Simulation summary

MACE-MPA-0 (machine-learned potential) gives YSc₂AlN₄ (space group P2/m) (remark: doubtful: the cell and its end members may not have kept one structure) an energy of mixing from YSc3N4 and YAl3N4 in the Cmmm structure of 77.14 meV/atom.